Simulation summary

crystal & space group & system & method & remark & result & experiment \\
\hline
CsMgTlCl$_6$(11-20) & P312 & 6.6 Å thick layer & HLE16 & - & computed minimum direct band gap 1.903 eV & - \\
PtNi$_3$Ge$_4$ & Pm & - & r2SCAN+rVV10 & - & mean density of states in a window of roughly ±0.4 eV centred on E$_F$ 0.308 states/eV per atom & - \\
Au$_4$Cu(001) & I4/mmm & 9.7 Å thick layer & r2SCAN+D4 & - & γ$_{surf}$ 1.26 J m-2 & Cu0.2Au0.8 (alloy): mean surface energy 1.14 J/m² (1123 K) \\
Ca6Pd2Ge & P31m & Ag substituting for Pd, 1 in 6 & HSE06 & - & ΔE$_{sub}$ 1.01 eV & - \\
NaCd$_2$InS$_4$ & I-42m & - & GGA-PBEsol & - & lowest optical phonon frequency at Γ (imaginary shown as negative) 60.22 cm-1 & - \\
ScTaRuFe & F-43m & W-for-Ta substitution, 1/8 substitution & PBEsol+DMFT & - & highest long-lived on-site d-electron moment in the paramagnetic (PM) phase 0.297 Bohr magnetons; maximum equal-time d-shell moment 1.732 Bohr magnetons & - \\
Mg$_4$SnTe$_2$Se$_3$ & Cm & - & r2SCAN+rVV10 & doubtful: it includes the strain energy of another functional's geometry & E$_f$ -1.02 eV atom⁻¹ & - \\
Cu₂PrSn₂ & P4/nmm, No. 129 & (100)-oriented surface, 6.6 Å thin film & PBEsol+SOC & - & net magnetic moment μ 0.46 μ_B/atom & - \\
CsLi$_2$Sb(100) & Pmmn & 14.3 Å thick layer & r2SCAN+SOC & doubtful: it includes the strain energy of another functional's geometry & γ$_{surf}$ 0.46 J m-2 & - \\
trigonal tellurium(0001) & - & 7.9 Å thick layer & GGA-PBEsol & - & mean nearest-neighbour distance 2.945 angstrom; film thickness measured between the outermost atomic centers 5.565 angstrom; shortest interatomic contact 2.945 angstrom & - \\
MgRuCoSi & F-43m & (110) surface, 12.3 Å film & HSE06 & - & WF 4.10 eV & - \\
AlGa$_7$P$_4$As$_4$ & P-1 & - & PET-OMat-S (machine-learned potential) & - & shear sound speed (polycrystalline) 1.667 km s⁻¹; Debye temperature (elastic) 212.8 K & - \\
AgCu2 & P-3m1 & (11-20) surface, 6.7 Å film & LDA & doubtful: the k-mesh, or the interpolation on it, may be too coarse & mean density of states in a window of roughly ±0.2 eV centred on E$_F$ 0.264 states/eV per atom & - \\
TiIrGe & P-62c & neutral Ti vacancy, supercell of 36 atoms & GGA-PBEsol & - & mean density of states in a window of roughly ±0.4 eV centred on E$_F$ 0.518 states/eV per atom & - \\
NbIr$_7$ & Fm-3m & neutral interstitial C atom, supercell of 32 atoms & r²SCAN & - & mean density of states in a window of roughly ±0.4 eV centred on E$_F$ 0.690 states/eV per atom & - \\
ZrTa$_3$Ga$_2$(110) & Fmm2 & 8.9 Å thick layer & HISS & doubtful: it includes the strain energy of another functional's geometry & γ$_{surf}$ 2.58 J m-2 & - \\